Simulation summary

- substitutional tantalum on an titanium site in a-Ti42Si8N50, mean over sites: RPBE on r²SCAN geometries (remark: not checked against measurements; a learned potential made the glass; sites were chosen for an easy hop of the host's atom) binding energy with an adjacent titanium vacancy, positive when binding is favorable 0.10 eV, hopping barrier to a neighbouring vacant Ti site 1.30 eV
- substitutional silver on an titanium site in a-Ti47N33O20, mean over sites: RPBE on r²SCAN geometries (remark: not checked against measurements; a learned potential made the glass; some hops don't start from their lowest state; some hops differ from the host atom's; sites were chosen for an easy hop of the host's atom) binding energy with an adjacent titanium vacancy, positive when binding is favorable 0.21 eV
- substitutional silver on an titanium site in a-Ti38B25N37, mean over sites: PBEsol on r²SCAN geometries (remark: not checked against measurements; a learned potential made the glass; only 2 sites gave a value; sites were chosen for an easy hop of the host's atom) binding energy with an adjacent titanium vacancy, positive when binding is favorable 0.28 eV
- Al on Ti's site in amorphous TiB2, mean over sites: PBEsol on r²SCAN geometries (remark: not checked against measurements; a learned potential made the glass; sites were chosen for an easy hop of the host's atom) binding energy with an adjacent titanium vacancy, positive when binding is favorable 0.14 eV
- substitutional rhodium on an titanium site in a-Ti47N33O20, mean over sites: PBEsol on r²SCAN geometries (remark: not checked against measurements; a learned potential made the glass; some hops don't start from their lowest state; sites were chosen for an easy hop of the host's atom) binding energy with an adjacent titanium vacancy, positive when binding is favorable -0.33 eV, hopping barrier to a neighbouring vacant Ti site 0.75 eV, activation energy of the vacancy hop relative to that of Ti itself (difference in barriers minus vacancy binding) 0.03 eV
- substitutional rhodium on an titanium site in a-Ti42C17N41, mean over sites: PBEsol on r²SCAN geometries (remark: not checked against measurements; a learned potential made the glass; sites were chosen for an easy hop of the host's atom) binding energy with an adjacent titanium vacancy, positive when binding is favorable 0.00 eV, hopping barrier to a neighbouring vacant Ti site 0.98 eV, activation energy of the vacancy hop relative to that of Ti itself (difference in barriers minus vacancy binding) -0.20 eV
- Sn on Ti's site in amorphous TiN, mean over sites: PBEsol on r²SCAN geometries (remark: not checked against measurements; a learned potential made the glass; some hops differ from the host atom's; sites were chosen for an easy hop of the host's atom) binding energy with an adjacent titanium vacancy, positive when binding is favorable 0.34 eV, activation energy of the vacancy hop relative to that of Ti itself (difference in barriers minus vacancy binding) -1.03 eV
- substitutional silver on an titanium site in a-Ti42Si8N50, mean over sites: RPBE on r²SCAN geometries (remark: not checked against measurements; a learned potential made the glass; some hops differ from the host atom's; sites were chosen for an easy hop of the host's atom) binding energy with an adjacent titanium vacancy, positive when binding is favorable -0.02 eV
- substitutional boron on an titanium site in a-Ti42C17N41, mean over sites: PBEsol on r²SCAN geometries (remark: not checked against measurements; a learned potential made the glass; some hops differ from the host atom's; sites were chosen for an easy hop of the host's atom) binding energy with an adjacent titanium vacancy, positive when binding is favorable 0.36 eV, activation energy of the vacancy hop relative to that of Ti itself (difference in barriers minus vacancy binding) 0.57 eV